DFT results

| compound | case | theory | remark | ¹⁷O NMR quadrupolar coupling parameter C_Q [MHz] | EFG tensor asymmetry |
|---|---|---|---|---|---|
| low-density a-InGaZnO4 (ρ = 5.53 g/cm³) | O atom (bonded to 3 Ga; 2.60 Å from the defect) at interstitial H (charge -1; as a hydroxyl; nearest metals Zn at 2.5 Å, Ga at 2.6 Å, In at 2.7 Å, Zn at 2.8 Å and Ga at 3.0 Å) | DFT-r2SCAN | such values missed their lab check; a learned potential made the glass; the structure isn't a minimum in HSE06; metals trap two of the electrons, and in HSE06 such forms are almost never as stable as charge +1; includes a lasting rearrangement of the glass | 4.57 | 0.81 |